First-principles data

- TiSi2 in Cmcm, O migration by the interstitial mechanism: r²SCAN+rVV10 on rescaled r²SCAN geometries (remark: not checked against measurements; reaching this path from the most stable site may cost more) classical migration barrier in the [001] direction (no zero-point correction) 0.70 eV, diffusion barrier along [001] with r2SCAN zero-point correction 0.67 eV